First-principles data

At the GGA-PBEsol level, CoGaF₆ in R3̄, No. 148 shows a lowest optical phonon frequency at Γ (imaginary shown as negative) of 123.1 cm⁻¹.
According to r²SCAN, NaHS in I4/m, No. 87 (+2.4% (001) biaxial strain) has a lowest optical phonon frequency at Γ (imaginary shown as negative) of 39.86 cm⁻¹, an orientationally averaged electronic relative permittivity ε_r,∞ of 3.126, a directionally averaged long-wavelength refractive index of 1.768 and an extraordinary minus ordinary refractive index of -0.065.
According to SevenNet-l3i5 (machine-learned potential), NbCoNiAl in F4̄3m, No. 216 (under uniaxial strain of +2% in the [111] direction, other dimensions fixed) has a lowest optical phonon frequency at Γ (imaginary shown as negative) of 62.34 cm⁻¹.
At the GGA-PBEsol level, MgRhAgGa in F4̄3m, No. 216 shows a lowest optical phonon frequency at Γ (imaginary shown as negative) of 114.7 cm⁻¹, a λ_ep of 0.494 and a mean free path of electrons at 300 K of 9.041 nm.
According to PET-OMAD-S (machine-learned potential), ScMoN₃ in Cmcm, No. 63 (lattice parameters set to YMoN₃ values) has a lowest optical phonon frequency at Γ (imaginary shown as negative) of 84.87 cm⁻¹.
According to r²SCAN, CSi₃ in P6̄m2, No. 187 (+2.25% biaxial strain in (0001), no Poisson relaxation) has a lowest optical phonon frequency at Γ (imaginary shown as negative) of 95.27 cm⁻¹.
According to PET-OMat-S (machine-learned potential), FePtNi in I4mm, No. 107 has a lowest optical phonon frequency at Γ (imaginary shown as negative) of 125.4 cm⁻¹.
At the HSE06 level, ordered Sr₂Cd₀.₅Hg₀.₅As₂ in Cm, No. 8 (+0.5% (001) biaxial strain) shows a lowest optical phonon frequency at Γ (imaginary shown as negative) of 47.45 cm⁻¹.
At the HSE06 level, Ga2AlPSb2 in Imm2 shows a lowest optical phonon frequency at Γ (imaginary shown as negative) of 63.34 cm⁻¹.
At the GGA-PBEsol level, Al₆Si₅ in R3̄c, No. 167 (-2.4% biaxial strain in (0001), no Poisson relaxation) shows a lowest optical phonon frequency at Γ (imaginary shown as negative) of 46.22 cm⁻¹.
According to PET-OMAD-S (machine-learned potential), Ga3BAs2Sb2 in Pmm2 has a lowest optical phonon frequency at Γ (imaginary shown as negative) of 49.07 cm⁻¹.
At the r²SCAN level, Zn₆S₃Se₂Te in P31m, No. 157 shows a lowest optical phonon frequency at Γ (imaginary shown as negative) of 59.46 cm⁻¹, an average lattice thermal conductivity at 300 K of 11.76 W/mK, a κ_L (⊥ c, 300 K) of 11.90 W/mK, a c-axis lattice thermal conductivity at 300 K of 11.46 W/mK and an isotopically pure lattice thermal conductivity κ_pure at 300 K, averaged over x, y and z of 12.22 W/mK.
At the GGA-PBEsol level, Cu6AuAl in P-6m2 shows a lowest optical phonon frequency at Γ (imaginary shown as negative) of 83.15 cm⁻¹, a phonon-limited in-plane resistivity ρ_ab at 300 K of 5.655 μΩ cm, a phonon-limited resistivity along the c axis at 300 K of 3.866 μΩ cm, a λ_ep of 0.188 and a mean free path of electrons at 300 K of 21.91 nm.
At the LDA level, Sn3Si2Ge in Imm2 (-1% biaxial strain in the (001) plane) shows a lowest optical phonon frequency at Γ (imaginary shown as negative) of 62.89 cm⁻¹.
According to GGA-PBEsol, PdIrGe in P6₃mc, No. 186 has a lowest optical phonon frequency at Γ (imaginary shown as negative) of 89.54 cm⁻¹, a phonon-limited in-plane resistivity ρ_ab at 300 K of 8.226 μΩ cm, a phonon-limited resistivity along the c axis at 300 K of 18.90 μΩ cm, a λ_ep of 0.270 and a mean free path of electrons at 300 K of 13.96 nm.
According to PET-OMat-S (machine-learned potential), ScZr₄TiSi₄ in P4/m, No. 83 has a lowest optical phonon frequency at Γ (imaginary shown as negative) of 119.5 cm⁻¹.